DFT results

We ran r2SCAN on BaAlAs2O8 (space group #164) and found that its elastic stiffness coefficient c33 is 86.09 GPa, its elastic stiffness coefficient c44 is 21.57 GPa, its Hill-averaged Poisson ratio is 0.311, its longitudinal sound velocity vl (polycrystalline) is 5.369 km/s, its transverse sound velocity vt of the polycrystalline aggregate is 2.811 km/s and its ΘD (elastic) is 381.4 K.
When Zn substituting for Mg in Mg4Rh7As6 (space group Im-3m) (1 in 8) is calculated with PBEsol+DMFT, the long-time d-shell moment in the paramagnet (maximum over sites) is 0.086 Bohr magnetons and the largest instantaneous d-shell magnetic moment is 1.168 Bohr magnetons.